| Formula | Symmetry | Theory | Result |
|---|---|---|---|
| strontium copper phosphide SrCu2P2 | #129 | r²SCAN | bare conduction-electron plasma energy Ep 4.59 eV; minimum unscreened plasma energy over polarizations 2.48 eV; lowest-energy plasmon 15.52 eV; fraction of incident sunlight absorbed by an opaque specimen 50 %; VLT (10 nm film) 64 %; width of the hyperbolic region 0.28 eV |
| BaAu12Ga6 intermetallic | #166 | r²SCAN | bare conduction-electron plasma energy Ep 4.78 eV; minimum unscreened plasma energy over polarizations 4.59 eV; lowest-energy plasmon 10.76 eV; −ε1/ε2 at 633 nm 1.1; fraction of incident sunlight absorbed by an opaque specimen 25 %; VLT (10 nm film) 26 % |
| Y3Mg3CuAuZn | P-6 | r²SCAN | bare conduction-electron plasma energy Ep 3.79 eV; minimum unscreened plasma energy over polarizations 3.13 eV; −ε1/ε2 at 633 nm 0.63; fraction of incident sunlight absorbed by an opaque specimen 35 %; VLT (10 nm film) 29 %; mean imaginary part of the interband dielectric function from 800 to 2500 nm 35 |
| CaLaPd2In4 intermetallic | #38 | r²SCAN | bare conduction-electron plasma energy Ep 3.60 eV; minimum unscreened plasma energy over polarizations 3.49 eV; lowest-energy plasmon 11.89 eV; −ε1/ε2 at 633 nm 0.01; fraction of incident sunlight absorbed by an opaque specimen 41 %; VLT (10 nm film) 23 % |
| Au2Zn5 intermetallic | #15 | r²SCAN | bare conduction-electron plasma energy Ep 6.90 eV; minimum unscreened plasma energy over polarizations 6.32 eV; lowest-energy plasmon 11.02 eV; −ε1/ε2 at 633 nm 1.4; fraction of incident sunlight absorbed by an opaque specimen 20 %; VLT (10 nm film) 25 % |
| barium palladium bismuth antimonide Ba2Pd6BiSb | #12 | r²SCAN+rVV10 | bare conduction-electron plasma energy Ep 2.81 eV; minimum unscreened plasma energy over polarizations 2.64 eV; lowest-energy plasmon 21.29 eV; −ε1/ε2 at 633 nm 0.03; fraction of incident sunlight absorbed by an opaque specimen 49 %; VLT (10 nm film) 31 % |
| La3Hf intermetallic | #139 | r²SCAN | bare conduction-electron plasma energy Ep 4.09 eV; minimum unscreened plasma energy over polarizations 4.03 eV; lowest-energy plasmon 10.66 eV; −ε1/ε2 at 633 nm 0.60; fraction of incident sunlight absorbed by an opaque specimen 27 %; VLT (10 nm film) 18 % |
| Pu2H3Cl | #164 | r²SCAN | bare conduction-electron plasma energy Ep 0.55 eV; minimum unscreened plasma energy over polarizations 0.05 eV; lowest-energy plasmon 13.74 eV; fraction of incident sunlight absorbed by an opaque specimen 69 %; VLT (10 nm film) 50 %; width of the hyperbolic region 0.00 eV |